## MoH(CO)2* dissociation into MoH(CO)* and CO* on Mo(110)
harmonic transition-state theory on RPBE//rev-vdW-DF2 results
log10 of the forward rate constant in s⁻¹ (200 °C): 8.4
log10 of the forward rate constant in s⁻¹ (300 °C): 9.3
log10 of the forward rate constant in s⁻¹ (400 °C): 9.9
log10 of the backward rate constant in s⁻¹ (300 °C, per site at unit coverages): 10.6

## O elimination from cyclo[C(CH2CH3)(O)CHCHCHCH]* to give (EtCp)* + O* on Ru(10-15)
harmonic transition-state theory on optB88-vdW//rev-vdW-DF2 results
remark: the same calculation in rev-vdW-DF2 missed its lab check on barriers
log10 of the forward rate constant in s⁻¹ (200 °C): 11.7
log10 of the forward rate constant in s⁻¹ (300 °C): 11.9
log10 of the forward rate constant in s⁻¹ (400 °C): 12.1
log10 of the backward rate constant in s⁻¹ (300 °C, per site at unit coverages): -1.2